First-principles data

[PBEsol] trigonal In4Al2N3As3 in P3m1, same cell size and shape as In4Ga2N3As3: D(E) averaged from about 0.4 eV below to about 0.4 eV above E_F = 0.146 states/eV per atom
[HSE06] rhombohedral CaBi2TiO6 in R3, at 4 gigapascals: electron band mass = 0.89 m_e